Task: estimate the r2SCAN, for the best-conducting or the mean polarisation result for tetragonal ErCu2Ga2 (P4/nmm, tetragonal) (remark: above a zero of ε1 at 3.02 eV that is too damped to count).
Answer: energy ħω_pl of the lowest plasma resonance (highest-conductivity or mean polarisation) 14.33 eV

Q: What does r2SCAN+rVV10, for the best-conducting or the mean polarisation give for orthorhombic Sc7In3 (Immm, orthorhombic) (remark: above a zero of ε1 at 0.71 eV that is too damped to count)?
A: The energy ħω_pl of the lowest plasma resonance (highest-conductivity or mean polarisation) is 13.11 eV.

Q: What does r2SCAN+rVV10, for the best-conducting or the mean polarisation give for ZrTi3As2 (I4mm) (remark: above a zero of ε1 at 2.18 eV that is too damped to count)?
A: The energy ħω_pl of the lowest plasma resonance (highest-conductivity or mean polarisation) is 19.07 eV.

Q: What does r2SCAN, for the best-conducting or the mean polarisation give for tetragonal La2In3Sn3 (P4mm, tetragonal)?
A: The energy ħω_pl of the lowest plasma resonance (highest-conductivity or mean polarisation) is 12.58 eV.

Q: What does r2SCAN, for the best-conducting or the mean polarisation give for tetragonal Sc5Sb4S (I4/mmm, tetragonal) (remark: above a zero of ε1 at 0.67 eV that is too damped to count)?
A: The energy ħω_pl of the lowest plasma resonance (highest-conductivity or mean polarisation) is 16.09 eV.

Q: What does r2SCAN, for the best-conducting or the mean polarisation give for K5(CN2)3 (Im-3m)?
A: The energy ħω_pl of the lowest plasma resonance (highest-conductivity or mean polarisation) is 0.77 eV.

Q: What does r2SCAN, for the best-conducting or the mean polarisation give for rhombohedral Dy2Fe3Ni (R-3m, rhombohedral) (wavelength: 633, thickness: 10) (remark: above a zero of ε1 at 0.53 eV that is too damped to count)?
A: The energy ħω_pl of the lowest plasma resonance (highest-conductivity or mean polarisation) is 14.70 eV.

Task: estimate the r2SCAN, for the best-conducting or the mean polarisation result for tetragonal ThPd5Ag2 (I4/mmm, tetragonal) (remark: above a zero of ε1 at 0.43 eV that is too damped to count).
Answer: energy ħω_pl of the lowest plasma resonance (highest-conductivity or mean polarisation) 9.65 eV

Q: What does r2SCAN, for the best-conducting or the mean polarisation give for hexagonal YNi3ZnAl (P-62m, hexagonal)?
A: The energy ħω_pl of the lowest plasma resonance (highest-conductivity or mean polarisation) is 14.61 eV.

Q: What does r2SCAN, for the best-conducting or the mean polarisation give for tetragonal Mn2Fe3Ge (I41/amd, tetragonal) (remark: above a zero of ε1 at 3.67 eV that is too damped to count)?
A: The energy ħω_pl of the lowest plasma resonance (highest-conductivity or mean polarisation) is 17.85 eV.

Task: estimate the r2SCAN, for the best-conducting or the mean polarisation result for cubic Ta4Ni2C (Fd-3m, cubic) (remark: above a zero of ε1 at 0.73 eV that is too damped to count).
Answer: energy ħω_pl of the lowest plasma resonance (highest-conductivity or mean polarisation) 21.34 eV

Q: What does r2SCAN, for the best-conducting or the mean polarisation give for monoclinic Pr2Nd3Se6 (C2/m, monoclinic)?
A: The energy ħω_pl of the lowest plasma resonance (highest-conductivity or mean polarisation) is 1.88 eV.

Q: What does r2SCAN, for the best-conducting or the mean polarisation give for TiCrC2 (R-3m) (remark: above a zero of ε1 at 1.18 eV that is too damped to count)?
A: The energy ħω_pl of the lowest plasma resonance (highest-conductivity or mean polarisation) is 12.14 eV.

Q: What does r2SCAN, for the best-conducting or the mean polarisation give for tetragonal ErFeSi (P4/nmm, tetragonal) (remark: above a zero of ε1 at 0.50 eV that is too damped to count)?
A: The energy ħω_pl of the lowest plasma resonance (highest-conductivity or mean polarisation) is 16.36 eV.

Q: What does r2SCAN, for the best-conducting or the mean polarisation give for tetragonal ZrRhCu (P4/nmm, tetragonal) (remark: above a zero of ε1 at 1.73 eV that is too damped to count)?
A: The energy ħω_pl of the lowest plasma resonance (highest-conductivity or mean polarisation) is 12.52 eV.

Task: estimate the r2SCAN, for the best-conducting or the mean polarisation result for orthorhombic TiMo3 (Immm, orthorhombic) (remark: above a zero of ε1 at 3.30 eV that is too damped to count).
Answer: energy ħω_pl of the lowest plasma resonance (highest-conductivity or mean polarisation) 11.15 eV

Task: estimate the r2SCAN, for the best-conducting or the mean polarisation result for triclinic Hf7N8 (P-1, triclinic) (wavelength: 633, thickness: 10).
Answer: energy ħω_pl of the lowest plasma resonance (highest-conductivity or mean polarisation) 2.60 eV

Task: estimate the r2SCAN, for the best-conducting or the mean polarisation result for orthorhombic Ba6PtCu (Amm2, orthorhombic) (remark: above a zero of ε1 at 3.12 eV that is too damped to count).
Answer: energy ħω_pl of the lowest plasma resonance (highest-conductivity or mean polarisation) 7.35 eV

Q: What does r2SCAN+rVV10, for the best-conducting or the mean polarisation give for hexagonal Sc2BiSe (P-6m2, hexagonal) (remark: above a zero of ε1 at 0.86 eV that is too damped to count)?
A: The energy ħω_pl of the lowest plasma resonance (highest-conductivity or mean polarisation) is 16.63 eV.

Task: estimate the r2SCAN, for the best-conducting or the mean polarisation result for orthorhombic ErNiSn (Pnma, orthorhombic) (remark: above a zero of ε1 at 1.23 eV that is too damped to count).
Answer: energy ħω_pl of the lowest plasma resonance (highest-conductivity or mean polarisation) 14.91 eV

Task: estimate the r2SCAN+rVV10, for the best-conducting or the mean polarisation result for Sc2Te (Pnma) (remark: above a zero of ε1 at 0.65 eV that is too damped to count).
Answer: energy ħω_pl of the lowest plasma resonance (highest-conductivity or mean polarisation) 15.98 eV

Q: What does r2SCAN+rVV10, for the best-conducting or the mean polarisation give for tetragonal Hg8Bi (I4/mmm, tetragonal) (remark: above a zero of ε1 at 0.70 eV that is too damped to count)?
A: The energy ħω_pl of the lowest plasma resonance (highest-conductivity or mean polarisation) is 9.14 eV.

Task: estimate the r2SCAN, for the best-conducting or the mean polarisation result for trigonal Mg2Pd3Sb (P-3m1, trigonal) (remark: above a zero of ε1 at 4.06 eV that is too damped to count).
Answer: energy ħω_pl of the lowest plasma resonance (highest-conductivity or mean polarisation) 15.03 eV

Task: estimate the r2SCAN, for the best-conducting or the mean polarisation result for hexagonal Nb5Si3 (remark: above a zero of ε1 at 0.37 eV that is too damped to count).
Answer: energy ħω_pl of the lowest plasma resonance (highest-conductivity or mean polarisation) 20.03 eV

Task: estimate the r2SCAN, for the best-conducting or the mean polarisation result for hexagonal Er6MnTe2 (P-62m, hexagonal) (remark: above a zero of ε1 at 0.75 eV that is too damped to count).
Answer: energy ħω_pl of the lowest plasma resonance (highest-conductivity or mean polarisation) 14.56 eV

Q: What does r2SCAN, for the best-conducting or the mean polarisation give for 2H-NbTe2 (remark: above a zero of ε1 at 0.74 eV that is too damped to count)?
A: The energy ħω_pl of the lowest plasma resonance (highest-conductivity or mean polarisation) is 6.97 eV.

Q: What does r2SCAN, for the best-conducting or the mean polarisation give for Pt4B3 (C2/c) (remark: above a zero of ε1 at 3.10 eV that is too damped to count)?
A: The energy ħω_pl of the lowest plasma resonance (highest-conductivity or mean polarisation) is 20.48 eV.

Task: estimate the r2SCAN, for the best-conducting or the mean polarisation result for Fe8Zn (I4/mmm) (remark: above a zero of ε1 at 2.87 eV that is too damped to count).
Answer: energy ħω_pl of the lowest plasma resonance (highest-conductivity or mean polarisation) 6.39 eV

Q: What does r2SCAN, for the best-conducting or the mean polarisation give for tetragonal TaAl5 (P4/nmm, tetragonal) (remark: above a zero of ε1 at 0.91 eV that is too damped to count)?
A: The energy ħω_pl of the lowest plasma resonance (highest-conductivity or mean polarisation) is 17.18 eV.

Q: What does PBEsol, for the best-conducting or the mean polarisation give for rock-salt YTe (wavelength: 800, thickness: 10) (remark: above a zero of ε1 at 2.12 eV that is too damped to count)?
A: The energy ħω_pl of the lowest plasma resonance (highest-conductivity or mean polarisation) is 13.14 eV.

Q: What does r2SCAN, for the best-conducting or the mean polarisation give for Mn3Co4Si (R-3m) (remark: above a zero of ε1 at 1.38 eV that is too damped to count)?
A: The energy ħω_pl of the lowest plasma resonance (highest-conductivity or mean polarisation) is 17.53 eV.

Task: estimate the r2SCAN, for the best-conducting or the mean polarisation result for Sc3RuC4 (Immm) (remark: above a zero of ε1 at 0.75 eV that is too damped to count).
Answer: energy ħω_pl of the lowest plasma resonance (highest-conductivity or mean polarisation) 10.84 eV